Compound & Space group & Case & Functional & Result \\
\hline
Mo₁₂SnPb₃ & Fm-3, No. 202 & - & PBEsol & mean density of states in a window of roughly ±0.4 eV centred on EF 0.612 states/eV per atom; ΔE_mix vs. Pm-3n Mo₃Sn and Pm-3n Mo₃Pb -0.393 meV per atom \\
La₂Cu₃Si & P6₃/mmc, No. 194 & neutral vacant copper site, supercell size: 36 atoms & PBEsol & mean density of states in a window of roughly ±0.4 eV centred on EF 0.447 states/eV per atom \\
WC-type TaN & - & - & r2SCAN+SOC & mean density of states in a window of roughly ±0.4 eV centred on EF 0.029 states/eV per atom \\
TiRh₄Zn₂Ge & P4/mmm, No. 123 & aluminum substitutional on germanium, 1 out of 4 & r2SCAN+SOC & mean density of states in a window of roughly ±0.4 eV centred on EF 0.262 states/eV per atom \\
Ca₂Cu₄AlGe₃ & C222, No. 21 & iron substitutional on copper (site 2 of 3), 1 out of 12 & HSE12s & mean density of states in a window of roughly ±0.4 eV centred on EF 0.327 states/eV per atom; spin polarisation of the electronic states near the Fermi level -0.29 %; maximum local spin moment 3.571 μB \\
Ta3V7Ge6 & P-62m & neutral Ta-on-V antisite (5-fold site), 32-atom cell & LAK & mean density of states in a window of roughly ±0.4 eV centred on EF 0.573 states/eV per atom \\
In₄NAs₂Sb & R3m, No. 160 & neutral nitrogen-on-arsenic antisite defect (site 1 of 2), supercell size: 32 atoms & r2SCAN & mean density of states in a window of roughly ±0.4 eV centred on EF 0.134 states/eV per atom \\
Y₅SbBi₄ & Immm, No. 71 & neutral vacant bismuth site (site 1 of 2), supercell size: 30 atoms & PBEsol & mean density of states in a window of roughly ±0.4 eV centred on EF 0.270 states/eV per atom \\
Nb₂Rh₉Zn & P4/mmm, No. 123 & titanium substitutional on niobium, 12.5% Ti-doped & optB88-vdW & mean density of states in a window of roughly ±0.4 eV centred on EF 0.877 states/eV per atom \\
L12 Fe₃Ge & - & tantalum substitutional on germanium, 1 out of 8 & r2SCAN & mean density of states in a window of roughly ±0.4 eV centred on EF 0.563 states/eV per atom; spin polarisation of the electronic states near the Fermi level -16.56 %; M_tot per cell 59.73 μB; maximum local spin moment 2.673 μB \\
Cr₄BiSe₈ & R-3m, No. 166 & aluminum substitutional on chromium (site 1 of 2), 1 out of 8 & PBEsol & mean density of states in a window of roughly ±0.4 eV centred on EF 0.451 states/eV per atom; spin polarisation of the electronic states near the Fermi level 81.02 %; M_tot per cell 19.14 μB; maximum local spin moment 2.933 μB \\
Ag₃GeS₄ & I-42m, No. 121 & - & LDA & mean density of states in a window of roughly ±0.4 eV centred on EF 0.488 states/eV per atom \\